DFT results

Q: What does r²SCAN+rVV10 give for As1 Cu3 Te4 (space group I-42m)?
A: The net moment is 0.00 μB per atom.

Task: estimate the r²SCAN result for Co1 Cu1 Ni2 (space group Fm-3m).
Answer: net moment 0.78 μB per atom

Task: estimate the HSE result for Br2 I2 Rb1 Tl1 (space group Pnma).
Answer: energy of formation -0.93 eV per atom

Q: What does r²SCAN give for C3 Ti2 W3(20-25) (space group R-3m)?
A: The surface energy is 2.44 J/m².